Computed values

r2SCAN with the gap of HSE06, with independent particles gives SrLa2Se2S2 (space group I2_12_12_1, #24) (gap: HSE06, wavelength: 248, period: 100, width: 30, height: 140) a film's refractive index n at 248 nm of 2.79 and a film's extinction coefficient k at 248 nm of 1.59.
r2SCAN with the gap of HSE06, with independent particles predicts that GeI2 (space group R-3m, #166) (gap: HSE06, wavelength: 248, period: 100, width: 30, height: 150) has a film's refractive index n at 248 nm of 2.54 and a film's extinction coefficient k at 248 nm of 3.22.
r2SCAN with the gap of G0W0 from r2SCAN, with independent particles gives KBaPb2Hf2TiTaS12 (space group Pm) (gap: G0W0, wavelength: 248, period: 100, width: 30, height: 150) a film's refractive index n at 248 nm of 2.75 and a film's extinction coefficient k at 248 nm of 1.52.
r2SCAN, with independent particles predicts that Sc4ZrAu5 (space group C2/m, #12) (gap: HSE06, wavelength: 248, period: 100, width: 30, height: 150) has a film's refractive index n at 248 nm of 2.59 and a film's extinction coefficient k at 248 nm of 1.51.
r2SCAN with the gap of HSE06, with independent particles predicts that In2Ti5O12 (space group C2/m, #12) (gap: HSE06, wavelength: 248, period: 100, width: 30, height: 150) has a film's refractive index n at 248 nm of 2.84 and a film's extinction coefficient k at 248 nm of 1.22.
r2SCAN with the gap of G0W0 from r2SCAN, with independent particles gives beta-PbO (space group Pbcm) (gap: G0W0, wavelength: 248, period: 100, width: 30, height: 150) a film's refractive index n at 248 nm of 3.03 and a film's extinction coefficient k at 248 nm of 1.32.
r2SCAN with the gap of HSE06, with independent particles predicts that SnIF (space group P4/nmm, #129) (gap: HSE06, wavelength: 248, period: 100, width: 30, height: 150) has a film's refractive index n at 248 nm of 3.09 and a film's extinction coefficient k at 248 nm of 1.89.
r2SCAN with the gap of HSE06, with independent particles gives half-Heusler HfCoSb (space group F-43m, #216) (gap: HSE06, wavelength: 248, period: 100, width: 30, height: 150) a film's refractive index n at 248 nm of 2.68 and a film's extinction coefficient k at 248 nm of 2.64.